First-principles data

Calculations on an O vacancy (charge +1; the missing O was bonded to 1 In, 1 Ga and 1 Zn; nearest metals Zn at 1.9 Å, Ga at 2.0 Å, In at 2.6 Å, Ga at 2.6 Å and In at 2.9 Å) in amorphous InGaZnO4 with HSE06 on r2SCAN geometries (remark: not checked against measurements; a learned potential made the glass; it may ionize in a larger cell; this form is never the stable one in HSE06) yield a square root of the second central moment of the full EPR spectrum due to In, Ga and H hyperfine interactions of 87.3 mT, a standard deviation of the complete electron paramagnetic resonance line shape from hyperfine coupling to all indium, gallium and hydrogen nuclei but the single largest contributor of 20.1 mT and a participation ratio (PR) of the spin density as a fraction of a roughly 170-atom cell of 0.034.